Calculated properties

Ta2Mo2SSe6I (#8) (middle pair) was studied in DFT-LDA (remark: doubtful: it includes the strain energy of another functional's geometry), where its interaction energy of the pair (negative for attraction) equals 0.095 eV. Within r2SCAN+rVV10, Mn7VB8 (#2) (middle pair) (remark: doubtful: it includes the strain energy of another functional's geometry) is found to have an interaction energy of the pair (negative for attraction) of 0.015 eV.